First-principles data

Q: What does r2SCAN+rVV10 with HSE06 band edges give for CaSnF<sub>6</sub> (01-12) deposited on cobalt chromite (111)?
A: The VBM of the film relative to the substrate is -5.91 eV and the CBM of the film relative to the substrate is -1.79 eV.

Task: estimate the r2SCAN+rVV10 with HSE06 band edges result for Ba<sub>2</sub>ZrO<sub>4</sub> (001) deposited on molybdenum diselenide (0001).
Answer: VBM of the film relative to the substrate 0.0852 eV and CBM of the film relative to the substrate 3.29 eV